First-principles data

HCl adsorbed on Si-terminated IrSi(011) (axes b < a < c) carrying 8.9 preadsorbed Cl per nm², cell cross-section 1.57 nm^2
functional: rev-vdW-DF2
Cl-H bond length within the adsorbate: 1.30 Å